wurtzite GaAs [P63mc], +3.6% shear strain between [0001] and [1-100] / HSE06 / mean distance to the nearest neighbour: 2.447 Å / shortest distance from As to its first shell of neighbours: 2.445 Å / longest distance from As to its first shell of neighbours: 2.467 Å